DFT results

RPBE gives atomic chlorine on the bare Cu(110) surface (0.93/nm² coverage) a minimum Cl-Cu distance between adsorbate Cl and surface Cu of 2.30 Å.